First-principles data

Task: estimate the LC-ωPBE result for TlLiGeF₆ (space group P312).
Answer: volume 16.1 Å³/atom

Q: What does HSE06 give for Al₂PtNi (space group I-4m2) (remark: without LO-TO splitting)?
A: The highest zone-center phonon is 371 cm-1.

Task: estimate the LDA result for HgPb₃Te₄ (space group R3m) (remark: doubtful).
Answer: electron effective mass 0.49 m_e

Q: What does PET-MAD-S 1.6 (machine-learned potential) give for ScTiB4 (space group P6/mmm)?
A: The formation energy is -1.04 eV/atom.